With LAK on r2SCAN geometries, we obtain for an O atom (bonded to 1 In, 1 Ga and 2 Zn; 3.37 Å from the defect) at an O vacancy (charge +2; the missing O was bonded to 2 Ga and 1 Zn; nearest metals Ga at 1.9 Å, Zn at 2.1 Å, Ga at 2.6 Å, Ga at 3.4 Å and Ga at 3.4 Å) in non-crystalline In–Ga–Zn oxide with [In]:[Ga]:[Zn] = 1:4:1 (remark: such values missed their lab check; a learned potential made the glass; includes a lasting rearrangement of the glass) a quadrupole coupling C_Q of ¹⁷O of 5.13 MHz.

With HSE06 on r2SCAN geometries, we obtain for an O atom (bonded to 2 In, 1 Ga and 1 Zn; to 2 In and 1 Ga without the defect; 3.22 Å from the defect) at an O vacancy holding one H (charge +1; as H on metal; the missing O was bonded to 1 In, 1 Ga and 2 Zn; nearest metals Ga at 1.9 Å, Zn at 2.3 Å, In at 2.5 Å, Zn at 2.6 Å and Ga at 3.2 Å) in non-crystalline In–Ga–Zn oxide with [In]:[Ga]:[Zn] = 3:2:1 (remark: such values missed their lab check; a learned potential made the glass; includes a lasting rearrangement of the glass) a quadrupole coupling C_Q of ¹⁷O of -1.90 MHz.